## reaction AlCl3* → AlCl2* + Cl* on Al-terminated RuAl(100) precovered with 2.5 Me-amd per nm², 1.61 nm² cell, Me-amd: N,N'-dimethylacetamidinate
r2SCAN+rVV10//rev-vdW-DF2 results
remark: the same calculation in rev-vdW-DF2 missed its lab check on clean surfaces' barriers; the barrier may be too high, as the path starts above the reactants' lowest state; the saddle has no imaginary mode on a rigid slab
ETS − E(gas-phase reactant): -2.00 eV